Within HSE06, a (100) slab of Al2NiRhLa [P4/nmm] (slab thickness = 4.3 Å) is found to have a work function of 2.6 eV.
Within HSE06, a (001) slab of Ag2Mg4Sr [P42/mnm] (slab thickness = 11.4 Å) (remark: doubtful) is found to have a work function of 3.5 eV.
Within HISS, a (110) slab of RuY2Ca [P4/mmm] (slab thickness = 12.0 Å) is found to have a work function of 3.1 eV.
A (001) slab of pyrite-type RhO2 (slab thickness = 14.4 Å) was studied in PBEsol, where its work function equals 5.7 eV.
Within PBEsol, a (11-20) slab of CoAuIn2Sb2 [R-3m] (slab thickness = 4.4 Å) is found to have a work function of 4.4 eV.
Within PBEsol, a (100) slab of Mo3Ta4 [C2/m] (slab thickness = 15.2 Å) is found to have a work function of 4.2 eV.
Within r2SCAN+rVV10, a (100) slab of CoZrGe [Pnma] (slab thickness = 13.0 Å) is found to have a work function of 4.8 eV.
A (010) slab of Ni2Y3Si2 [Immm] (slab thickness = 8.1 Å) was studied in r2SCAN, where its work function equals 3.3 eV.
Within sX-LDA, a slab cut parallel to the (11-20) plane of PtBa2 (t ≈ 9 Å, outermost Pt atoms replaced with Pd) (remark: doubtful) is found to have a work function of 2.5 eV.
A (11-20) slab of Cu5Co2 [R-3m] (slab thickness = 3.7 Å) was studied in r2SCAN, where its work function equals 4.4 eV.
Within rVV10, a slab cut parallel to the (100) plane of Al3IrLa (film thickness ~9 Å) is found to have a work function of 4.0 eV.
Within PBEsol, the (10-11) surface of TiCo6Sn6 [P6/mmm] (4.0 Å film) is found to have a work function of 4.5 eV.
A (101) film of Au2SiTe4 (about 10 Å thick (on the ordered crystal's own axes)) was studied in r2SCAN, where its work function equals 5.0 eV.
Within HISS, a (101) slab of Al5RhRu4 [P4/m] (slab thickness = 10.8 Å) is found to have a work function of 4.2 eV.
Within PBEsol, a neutral Se vacancy (site 8 of 8) in a sheet of Hf4ZrSe8Te2 (30-atom cell) is found to have a work function of 4.8 eV.
A (101) slab of CrNb4Si3 [I4/mcm] (slab thickness = 10.9 Å) was studied in HSE06, where its work function equals 4.1 eV.
Within r2SCAN+SOC, the (110) surface of Hf2VC3 [I4/mmm] (6.7 Å film) is found to have a work function of 3.6 eV.
A (10-10) slab of AgMg3Ca2 [P63/mmc] (slab thickness = 15.8 Å) was studied in HISS, where its work function equals 3.2 eV.
A (001) slab of Co5FeMn6 [Immm] (slab thickness = 11.9 Å) was studied in r2SCAN (remark: doubtful), where its work function equals 4.5 eV.
The (11-20) surface of Ti4C2AsP [P-6m2] (7.8 Å film) was studied in v2-sregTM, where its work function equals 4.3 eV.
Within PBEsol, a (001) slab of ScGe3 [Cmcm] (slab thickness = 9.5 Å) is found to have a work function of 4.3 eV.
Within HISS, a (100) slab of GaTi3C [P4/mbm] (slab thickness = 5.8 Å) is found to have a work function of 2.6 eV.
A (010) slab of Ni2Nb2GeSi [Pmc21] (slab thickness = 14.2 Å) was studied in r2SCAN+rVV10, where its work function equals 4.2 eV.
The (111) surface of YbSn3 [Pm-3m] (10.7 Å film) was studied in HSE06, where its work function equals 3.8 eV.
Within rev-vdW-DF2, a (001) slab of CuNi4Se8 [F-43m] (slab thickness = 14.8 Å) is found to have a work function of 5.4 eV.
Within r2SCAN+SOC, a (101) slab of W2La3N6 [I4/mmm] (slab thickness = 11.7 Å) is found to have a work function of 2.8 eV.
A slab cut parallel to the (0001) plane of Al (film thickness ~14 Å) was studied in rMS-RPBEl, where its work function equals 3.8 eV.
Within HSE06, a (10-10) slab of PdCrP [P-62m] (slab thickness = 10.9 Å) is found to have a work function of 4.4 eV.
A (010) slab of Hf3Fe2Si4 [C2/m] (slab thickness = 7.8 Å) was studied in r2SCAN, where its work function equals 4.4 eV.
A (10-11) slab of Ga2BaGe2 [P-3m1] (slab thickness = 10.0 Å) was studied in rev-vdW-DF2 (remark: doubtful), where its work function equals 3.6 eV.
A (11-20) slab of SnAg3Mg4 [R-3m] (slab thickness = 9.5 Å) was studied in LDA, where its work function equals 3.9 eV.
A (111) slab of GaRh3 [Pm-3m] (slab thickness = 8.8 Å) was studied in HSE06, where its work function equals 5.0 eV.